First-principles data

hexagonal Ag2CaIn (P63/mmc) was studied in r2SCAN meta-GGA, where its G-modulus equals 26.2 GPa, its tensile modulus equals 68.6 GPa, its Poisson's ratio ν equals 0.31, its ρ equals 6.78 g/cm^3, its bulk modulus B equals 59.1 GPa and its Ranganathan–Ostoja-Starzewski anisotropy index equals 0.12.

Within r2SCAN+rVV10, monoclinic C16H16N6O8 (C2) is found to have a stiffness coefficient c46 of 1.2 GPa.